1. ZnAl2Se2S2 (C2), (100) surface, ending in Se (out of SeS) over S (out of SeS) and ZnAl2: r2SCAN meta-GGA out-of-plane displacement of outer selenium atoms (positive away from the slab centre) 0.17 Å
2. low quartz (silicon dioxide), zinc interstitial, at the defect's most favorable μ limit: r2SCAN with HSE06 band edges (remark: further charges may be stable) formation energy E$_f$ of the defect with charge +2 for a Fermi level at the top of the valence band -5.02 eV, formation energy E$_f$ of the defect with charge +1 for a Fermi level at the top of the valence band -0.47 eV, formation energy E$_f$ of the defect with charge 0 for a Fermi level at the top of the valence band 4.34 eV
3. strontium tin arsenide Sr$_5$Sn$_2$As$_6$ (Pbam), migration of the strontium vacancy, ion charge: 2, path: the easiest that leads in all three directions: r2SCAN+rVV10 on a learned potential's paths activation energy for migration in all three dimensions 1.45 eV
4. c-boron nitride, complex of nitrogen-site sulfur and boron-site carbon: HSE06 hybrid DFT (remark: C_B–S_N(0) can rearrange into a lower defect; C_B–S_N can rearrange into a lower defect) total magnetic moment in charge state 0 0 Bohr magnetons